According to DFT-r2SCAN, PtIr3SiGe3 [#6] has a theoretical bandgap of 0.00 eV.
At the DFT-PBE level, Cr3BGe [#140] shows an average volume per atom of 12.1 A^3/atom.